Compound, Case, Method, Remark, Result
the aqueous cleavage of the Ge-Si bond of Ge(SiH3)(OH)2-SiH3 (a cluster model of SiGe) by HF2⁻ with NH4⁺, "3 further explicit waters, etchant at 1 mol/L, its parts already together, associative path", ωB97M-V/SMD//B3LYP-D4, this method missed its lab check, electronic energy of the reactant complex relative to the separated reactants -52.7 kJ/mol; electronic energy of the first transition state relative to the separated reactants (Ge-F forms) -9.9 kJ/mol; electronic energy of the first intermediate relative to the separated reactants (adduct) -26.0 kJ/mol; electronic energy of the second transition state relative to the separated reactants (Ge-Si breaks) 79.6 kJ/mol; electronic energy of the second intermediate relative to the separated reactants (with the bond broken and a new group on the center) 75.5 kJ/mol; electronic energy of the third transition state relative to the separated reactants (H transfer) 90.4 kJ/mol
the aqueous cleavage of the Mo-O bond of MoO2(OH)-OMoO2OH (a cluster model of MoO3) by water, "3 further explicit waters, in pure water, hydrolysis", ωB97M-V/SMD//B3LYP-D4, "this method missed its lab check; includes the metal's uptake of water; the metal may hold too few waters; forms with a further bridge, which can be much lower, were left out", electronic energy of the reactant complex relative to the separated reactants -63.9 kJ/mol; electronic energy of the transition state relative to the separated reactants (Mo-O breaks) -34.2 kJ/mol; electronic energy of the product complex relative to the separated reactants -41.8 kJ/mol
"Si(OH)3-OB(OH)2 + H3PO4 reaction in water (Si–O cleavage, borosilicate glass cluster model)", "3 further explicit waters, etchant at 1 mol/L, associative path", ωB97M-V/SMD//B3LYP-D4, this method missed its lab check, electronic energy of the reactant complex relative to the separated reactants -60.7 kJ/mol; electronic energy of the first transition state relative to the separated reactants (Si-O forms) -23.5 kJ/mol; electronic energy of the intermediate relative to the separated reactants (adduct) -30.9 kJ/mol; electronic energy of the second transition state relative to the separated reactants (Si-O breaks and H transfer) -7.3 kJ/mol; electronic energy of the product complex relative to the separated reactants -59.5 kJ/mol
the aqueous cleavage of the Si-C bond of SiF3-CH(SiH3)2 (a cluster model of SiC or SiCO) by acid hydrolysis with H3O⁺, "3 further explicit waters, etchant at 1 mol/L, associative path", ωB97M-V/SMD//B3LYP-D4, "this method missed its lab check; probably too high, as the hydronium must stay beside the bond", "electronic energy of the reactant complex relative to the separated reactants -24.4 kJ/mol; electronic energy of the first transition state relative to the separated reactants (Si-O forms and 2 H transfers) 11.1 kJ/mol; electronic energy of the intermediate relative to the separated reactants (adduct) -7.7 kJ/mol; electronic energy of the second transition state relative to the separated reactants (Si-O forms, Si-C breaks and H transfer) 114.4 kJ/mol; electronic energy of the product complex relative to the separated reactants -85.4 kJ/mol"
Ti–O bond cleavage in TiF3-OTi(OH)3 (a cluster model of TiO2) by HF2⁻ in aqueous solution, "3 further explicit waters, etchant at 1 mol/L, a path on which the metal first binds the new group", ωB97M-V/SMD//B3LYP-D4, "this method missed its lab check; includes the metal's uptake of water; the metal may hold too few waters; forms with a further bridge, which can be much lower, were left out", electronic energy of the reactant complex relative to the separated reactants -106.7 kJ/mol; electronic energy of the first transition state relative to the separated reactants (Ti-F forms and H transfer) -78.2 kJ/mol; electronic energy of the first intermediate relative to the separated reactants (with the bond whole and a new group other than water on the metal) -121.0 kJ/mol; electronic energy of the second transition state relative to the separated reactants (Ti-F forms and H transfer) -108.4 kJ/mol; electronic energy of the second intermediate relative to the separated reactants (with the bond whole and a new group other than water on the metal) -149.2 kJ/mol; electronic energy of the third transition state relative to the separated reactants (H transfer) -131.3 kJ/mol
aqueous cleavage of the Si-N bond of SiCl(OH)2-NHSiH3 (a cluster model of nitride with leftover Cl) by water (helped by H3PO4), "3 further explicit waters, etchant at 1 mol/L, associative path", ωB97M-V/SMD//B3LYP-D4, this method missed its lab check, electronic energy of the reactant complex relative to the separated reactants -49.2 kJ/mol; electronic energy of the first transition state relative to the separated reactants (Si-O forms) -27.0 kJ/mol; electronic energy of the first intermediate relative to the separated reactants (adduct) -37.7 kJ/mol; electronic energy of the second transition state relative to the separated reactants (2 H transfers) -15.7 kJ/mol; electronic energy of the second intermediate relative to the separated reactants (adduct) -77.0 kJ/mol; electronic energy of the third transition state relative to the separated reactants (Si-N breaks) -46.8 kJ/mol
oxidation of the Ge–H bond in the SiGe cluster model Ge(SiH3)F2–H by H2O2 in aqueous solution, "3 further explicit waters, etchant at 1 mol/L, multistep oxidation", ωB97M-V/SMD//B3LYP-D4, this method missed its lab check, electronic energy of the reactant complex relative to the separated reactants -35.8 kJ/mol; electronic energy of the first transition state relative to the separated reactants (Ge-O forms and H transfer) -5.9 kJ/mol; electronic energy of the intermediate relative to the separated reactants (adduct) -11.8 kJ/mol; electronic energy of the product complex relative to the separated reactants -426.9 kJ/mol
Ge–Si bond cleavage in GeH(SiH3)(OH)-SiH3 (a cluster model of SiGe) by HF2⁻ in aqueous solution, "3 further explicit waters, etchant at 1 mol/L, direct path with no adduct", ωB97M-V/SMD//B3LYP-D4, this method missed its lab check, "electronic energy of the reactant complex relative to the separated reactants -40.9 kJ/mol; electronic energy of the transition state relative to the separated reactants (Ge-F forms, Ge-Si breaks and H transfer) 88.7 kJ/mol; electronic energy of the product complex relative to the separated reactants -71.1 kJ/mol"